GGA-PBEsol gives a two-dimensional structure of Pt₂SSe₃ a heat of formation of -0.4 eV per atom.
GGA-PBEsol gives Ti₄Si₃C (Fmmm) a heat of formation of -0.2 eV per atom.
BLYP gives VMgSrO₄ (I4mm) (remark: doubtful: it includes the strain energy of another functional's geometry) a heat of formation of -2.7 eV per atom.
PBE+U predicts that CoCuLa₄O₈ (Cmmm) has a heat of formation of -3.1 eV per atom.